Task: estimate the PBEsol result for InMg$_{2}$NaSe$_{4}$ in Aem2, no. 39.
Answer: density 3.717 g/cm³, mean distance to the nearest neighbour 2.582 Å, lattice constant a 8.567 Å, lattice constant b 8.556 Å and lattice constant c 12.24 Å

Task: estimate the r²SCAN result for ThSi2-type Si$_{2}$Y.
Answer: density 4.186 g/cm³, mean distance to the nearest neighbour 2.582 Å, lattice constant a 3.977 Å, lattice constant c 14.55 Å and mean distance from the Y site to its 12 nearest neighbours 3.087 Å
Experimentally, Si2Y (I41/amd) has a density of 4.39 g/cm³ (tetragonal, theoretical density) and a = 4.04, c = 13.42 Å (alpha-ThSi2 type).

Task: estimate the r²SCAN+rVV10 result for GeIn$_{2}$O$_{5}$Sn in P3m1, no. 156.
Answer: density 6.659 g/cm³, mean distance to the nearest neighbour 2.263 Å, lattice constant a 3.361 Å, lattice constant c 12.77 Å and mean distance from the Sn site to its 6 nearest neighbours 2.513 Å

Task: estimate the r²SCAN+D3(BJ) result for BiIn2GaTe6 in Cm.
Answer: density 6.413 g/cm³, mean distance to the nearest neighbour 2.797 Å, lattice constant a 21.39 Å, lattice constant b 4.236 Å, lattice constant c 7.302 Å and β of the conventional cell 94.13 °

Task: estimate the PBEsol result for CoNi$_{5}$PdPt in P4/mmm, no. 123.
Answer: density 11.68 g/cm³, mean distance to the nearest neighbour 2.470 Å, lattice constant a 3.668 Å, lattice constant c 6.908 Å and mean distance from the Co site to its 12 nearest neighbours 2.484 Å

Task: estimate the r²SCAN result for FeTa$_{6}$V in Cmmm, no. 65.
Answer: density 14.92 g/cm³ and mean distance to the nearest neighbour 2.746 Å

Task: estimate the r²SCAN result for Al$_{4}$CoNiRu$_{2}$ in I$\bar{4}$m2, no. 119.
Answer: density 7.129 g/cm³, mean distance to the nearest neighbour 2.506 Å, lattice constant a 5.840 Å and lattice constant c 11.68 Å

Q: What does r²SCAN give for Co$_{2}$Ge$_{3}$La$_{2}$PbSi$_{2}$ in Ima2, no. 46?
A: The density is 7.577 g/cm³, the mean distance to the nearest neighbour is 2.469 Å, the lattice constant a is 6.234 Å, the lattice constant b is 12.45 Å and the lattice constant c is 9.902 Å.

Task: estimate the r²SCAN result for Ag$_{2}$Au$_{2}$Sn in P3m1, no. 156.
Answer: density 11.62 g/cm³, mean distance to the nearest neighbour 2.750 Å, lattice constant a 4.598 Å, lattice constant c 5.683 Å and mean distance from the Ag site to its first shell of neighbours 2.918 Å

Q: What does r²SCAN give for Ge$_{3}$Pt$_{2}$Zr in I4/mmm, no. 139?
A: The density is 10.83 g/cm³, the mean distance to the nearest neighbour is 2.533 Å, the lattice constant a is 4.124 Å, the lattice constant c is 25.22 Å and the mean distance from the Pt site to its first shell of neighbours is 2.457 Å.

Q: What does PBEsol give for Cd2Pb3SnS6 in P3m1?
A: The density is 6.888 g/cm³, the mean distance to the nearest neighbour is 2.838 Å, the lattice constant a is 4.037 Å, the lattice constant c is 19.78 Å and the mean distance from the Cd site to its 6 nearest neighbours is 2.752 Å.

Task: estimate the PBEsol result for Fe$_{2}$RuTi in P4/mmm, no. 123 (remark: not the ground state).
Answer: density 8.646 g/cm³, mean distance to the nearest neighbour 2.511 Å, lattice constant a 3.551 Å, lattice constant c 3.969 Å and mean distance from the Ti site to its 12 nearest neighbours 2.612 Å